Computed values

## Re₂WS₃Se₃, free-standing 2D crystal, +1% biaxial strain in its plane
PET-OMAD-S (machine-learned potential) results
energy relative to the unstrained cell: 2.908 meV/atom
mean in-plane stress, positive in tension: 1.547 N/m

## Ta7WC6Si2 [Cm], -1.6% uniaxial strain along [001]
GGA-PBE results
density of states within about 0.4 eV of the Fermi level: 0.379 states/eV per atom
energy relative to the unstrained cell: 2.357 meV/atom
uniaxial stress, positive in tension: -3.736 GPa